Calculated properties

Q: What does PBE give for CaTiN2 (space group I-42d, no. 122)?
A: The formation energy per atom is -1.33 eV atom⁻¹.

Task: estimate the r2SCAN result for LiTl4Cl5 (space group P4/m, no. 83).
Answer: formation energy per atom -1.32 eV atom⁻¹

Q: What does HSEsol give for ZnInAlTe4 (space group I-4, no. 82)?
A: The formation energy per atom is -0.53 eV atom⁻¹.

Q: What does r2SCAN give for Sr2MnO3F (space group P4/nmm, no. 129)?
A: The formation energy per atom is -3.01 eV atom⁻¹.

Task: estimate the r2SCAN result for CaSn(BO3)2 (space group R-3).
Answer: formation energy per atom -2.63 eV atom⁻¹

Task: estimate the r2SCAN result for CaIn2 (space group P63/mmc).
Answer: formation energy per atom -0.59 eV atom⁻¹

Q: What does HSEsol give for SrAg2SnSe4 (space group P3121, no. 152)?
A: The formation energy per atom is -0.78 eV atom⁻¹.

Q: What does PBE give for NaNiMn2O6 (space group Cm, no. 8)?
A: The formation energy per atom is -1.52 eV atom⁻¹.

Q: What does PBEsol give for Ni3SnSiP (space group Cmc21, no. 36)?
A: The formation energy per atom is -0.49 eV atom⁻¹.

Q: What does rev-vdW-DF2 give for RbI (space group P63/mmc, no. 194)?
A: The formation energy per atom is -1.44 eV atom⁻¹.
When RbI (B1, Fm-3m) is measured, the formation enthalpy is -333.9 kJ/mol (298.15 K).

Q: What does r2SCAN give for CaEu2O3 (space group C2/c, no. 15)?
A: The formation energy per atom is -3.06 eV atom⁻¹.

Q: What does r2SCAN give for MnSbO4 (space group I41md)?
A: The formation energy per atom is -1.78 eV atom⁻¹.

Task: estimate the r2SCAN result for perovskite CsCaH3 (space group Pm-3m, no. 221).
Answer: formation energy per atom -0.51 eV atom⁻¹

Q: What does r2SCAN+rVV10 give for elpasolite Cs2NaLuF6?
A: The formation energy per atom is -3.64 eV atom⁻¹.

Q: What does r2SCAN give for LaHf4Zn8 (space group I4/mmm, no. 139)?
A: The formation energy per atom is -0.19 eV atom⁻¹.

Q: What does r2SCAN give for ordered K0.5Na0.5BS2 (space group P-1, no. 2)?
A: The formation energy per atom is -0.89 eV atom⁻¹.